Simulation summary

formula & space group & case & functional & remark & result \\
\hline
cubic perovskite BaFeO3 & - & [111] axis strained by +2.4%, remaining dimensions unchanged & SCAN & - & average DOS within approximately ±0.2 eV of the Fermi level 0.140 states/eV per atom; spin polarization near EF 66.46 %; largest on-site spin moment 3.474 μB \\
orthorhombic TiTa3B4 & #25 & [001] axis strained by +2.4%, remaining dimensions unchanged & r2SCAN meta-GGA & - & average DOS within approximately ±0.2 eV of the Fermi level 0.237 states/eV per atom; strain energy per atom 9.875 meV per atom; applied uniaxial stress (σ > 0 for tension) 11.50 GPa \\
Ag5Au2 & I4/mmm & - & MS-B86bl & doubtful: the k-mesh, or the interpolation on it, may be too coarse & average DOS within approximately ±0.2 eV of the Fermi level 0.235 states/eV per atom \\
Li4Zn5 & I4/mmm & - & r2SCAN meta-GGA & - & average DOS within approximately ±0.2 eV of the Fermi level 0.260 states/eV per atom \\
tetragonal Ir3Cu5 & #99 & - & BLYP & - & average DOS within approximately ±0.2 eV of the Fermi level 0.966 states/eV per atom \\
trigonal In3BN2P2 & #156 & ε_biax = -3.6% in the (0001) plane & DFT (PBEsol) & - & average DOS within approximately ±0.2 eV of the Fermi level 0.182 states/eV per atom; strain energy per atom 25.97 meV per atom; average in-plane stress (σxx + σyy)/2 (tensile > 0) -6.697 GPa \\
rhombohedral KReBr6 & #148 & ε_biax = -1% in the (0001) plane & OFR2 & - & average DOS within approximately ±0.2 eV of the Fermi level 0.596 states/eV per atom; spin polarization near EF 100 %; largest on-site spin moment 1.650 μB \\
tetragonal FeCoPd6 & #123 & pressure: 10 GPa & r2SCAN meta-GGA & - & average DOS within approximately ±0.2 eV of the Fermi level 0.718 states/eV per atom; spin polarization near EF -51.02 %; largest on-site spin moment 3.440 μB \\
Ba5LiZn4 & P4/mmm & - & GAM & - & average DOS within approximately ±0.2 eV of the Fermi level 0.973 states/eV per atom \\
monoclinic CoAsS & #10 & - & DFT (PBEsol) & - & average DOS within approximately ±0.2 eV of the Fermi level 0.448 states/eV per atom; relative total energy (Pca21 phase taken as zero) 127.8 meV per atom \\
Cr5Al & C2/m & - & SCAN & - & average DOS within approximately ±0.2 eV of the Fermi level 0.614 states/eV per atom \\
Ge3Si4C3 & Cm & at 8 GPa & r2SCAN+rVV10 & doubtful: the cell's symmetry or starting geometry may have kept it from a lower structure & average DOS within approximately ±0.2 eV of the Fermi level 0.130 states/eV per atom \\
orthorhombic HfVN2 & #59 & - & MS2 & not the ground state; doubtful & average DOS within approximately ±0.2 eV of the Fermi level 0.568 states/eV per atom \\
rhombohedral BaMoH6 & #166 & - & PBEsol+SOC & - & average DOS within approximately ±0.2 eV of the Fermi level 0.190 states/eV per atom; largest on-site spin moment 1.978 μB; largest orbital moment magnitude on any atom 0.009 μB \\
hexagonal VNbSe2Te2 & #187 & - & DFT-LDA & - & average DOS within approximately ±0.2 eV of the Fermi level 0.888 states/eV per atom; spin polarization near EF 3.65 %; largest on-site spin moment 0.622 μB \\
cubic ZnPd2In & #225 & - & r2SCAN meta-GGA & - & average DOS within approximately ±0.2 eV of the Fermi level 0.348 states/eV per atom; avg. Fermi velocity vF 10.29 10⁵ m/s; Voigt–Reuss–Hill shear modulus 24.02 GPa; VRH-averaged elastic modulus E 68.30 GPa; C11 152.7 GPa; C12 142.0 GPa \\